First-principles data

We ran DD-PBE0 on HSE06 geometries on Al-site Zr next to the N vacancy in wurtzite aluminum nitride (charge -1, spin 1/2, about Cs symmetry, nucleus: N with 4 Al at 1.88 to 1.92 Å, 4.12 Å from the atom with the most spin, mean of 2 alike) and found that its ¹⁴N Fermi contact hyperfine constant is 3.12 MHz, its axial part b of the ¹⁴N hyperfine interaction (A∥ = a$_{iso}$ + 2b) is 0.58 MHz, its e²Qq/h (¹⁴N) is -0.13 MHz and its spin density integrated over the atom's Voronoi cell is 0.011 electrons.